- a-SiO2 with an OH site density of 4.1 sites/nm², reaction Mo(CO)6 → Mo(CO)5* + CO at a full inhibitor layer of benzotriazole (bound by benzotriazole + OH* → C6H4N3* + H2O; 2.1 per nm²), less one molecule per cell,, 1.45 nm² supercell, gas pressure 10 Pa: transition-state theory on optB88-vdW//r2SCAN+rVV10 (remark: not checked against measurements; one patch of a glass that a learned potential made; the reference layer relaxed to a lower form; the slab has a lower form; with estimated vibrations) log10 of the net rate per site in s⁻¹, ignoring competing reactions (150 °C) -6.7, log10 of the net rate per site in s⁻¹, ignoring competing reactions (250 °C) -5.3, log10 of the net rate per site in s⁻¹, ignoring competing reactions (350 °C) -4.4